Computed values

Bi3SbS6 (P21/m) by r²SCAN → high-frequency dielectric constant ε_∞ (r2SCAN) 11.48